First-principles data

- barium hafnium oxide (BaHf2O5) (space group C2/m, no. 12), O monovacancy (V(O)), Wyckoff position 4i (0.3, 0, 0.62): hybrid DFT (HSE06) (remark: further charges may be stable) trap level E_t − E_v (2+/1+) 3.54 eV, trap depth E_c − E_t (2+/1+) 1.57 eV, trap level E_t − E_v (1+/0) 4.35 eV, trap depth E_c − E_t (1+/0) 0.76 eV
- ZnInAlO4 (space group Cmcm), O vacancy, site 8g at 0.24 0.51 0.25: r2SCAN with HSE06 band edges (remark: further charges may be stable) trap level E_t − E_v (2+/0) 2.29 eV, trap depth E_c − E_t (2+/0) 1.04 eV